Simulation summary

With SG4, we obtain for the $\mathrm{Sb_{Sn}}$ defect (site 3 of 4) in monoclinic SnGeTe$_2$ [Cm, monoclinic] (sublattice concentration 1/12) a calculated widest gap near the Fermi level of 0.310 eV and a calculated gap between filled and empty levels of 0.000 eV. With SevenNet-l3i5 (machine-learned potential), we obtain for monoclinic ZrHf$_7$C$_4$S$_2$O$_2$ [Pm, monoclinic] a transverse speed of sound in a polycrystal of 2.521 km/s and an elastic Debye temperature of 351.0 K. Calculations on the (10-11) surface of Rb2HfCl6 [R-3] (11.6 Å film) with N12-SX yield an ionization energy of 7.77 eV. With rVV10, we obtain for the $\mathrm{Ir_{Ti}}$ defect in spinel TiS$_2$ (sublattice concentration 1/16) (remark: doubtful: it includes the strain energy of another functional's geometry) a substitution energy of 3.19 eV. Calculations on tetragonal Li$_2$BrI(110) surface [I$\bar{4}$2d, tetragonal] (6.4 Å thin film) with r2SCAN meta-GGA yield a surface energy of 0.18 J/m2. Calculations on the $\mathrm{Si_{Ge}}$ defect in orthorhombic NbTaGe [Pnma, orthorhombic] (sublattice concentration 1/8) with r2SCAN meta-GGA yield a lattice constant a of 6.795 Å, a lattice constant b of 3.538 Å, a lattice constant c of 8.459 Å, a mean distance from the doped site to its 9 nearest neighbours of 2.682 Å and a change in volume per atom of -0.448 %. With r²SCAN+rVV10, we obtain for the $\mathrm{Mn_{Si}}$ defect in β-NaFeO2-type MgSiN$_2$ (sublattice concentration 1/8) (remark: doubtful: it includes the strain energy of another functional's geometry) a substitution energy of 3.82 eV. Calculations on a film with its surfaces parallel to the (11$\bar{2}$0) planes of Mn$_3$N (thickness of about 8 Å, with substitution of the outermost Mn by Fe) with GGA-PBEsol yield a density of states within about 0.2 eV of the Fermi level of 0.978 states/eV per atom, a spin polarisation near the Fermi level of -11.59 % and a largest spin moment on one atom of 2.515 μB. Calculations on the $\mathrm{V_{Zr}}^{0}$ defect (14-fold site) in rhombohedral GaRu$_4$Zr$_3$ [R$\bar{3}$m, rhombohedral] (32-atom supercell, referenced to the pure elements) with GGA-PBEsol yield a defect formation energy of 4.87 eV. With r2SCAN meta-GGA, we obtain for the $\mathrm{Zn_{i}}^{0}$ defect in trigonal Zn$_2$MgSeTe$_2$ [P3m1, trigonal] (24-atom host supercell) a largest shift of a host atom of 0.237 Å. With GGA-PBEsol, we obtain for SnGe5Se12 [C2] a mean distance from Ge to its 4 nearest neighbours of 2.377 Å and a mean distance from Sn to its 4 nearest neighbours of 2.562 Å. With HSE06+D3, we obtain for a 2D form of rhombohedral SnGa$_2$I$_6$ [R3, rhombohedral] (1-layer slab) an ionization energy of 6.47 eV.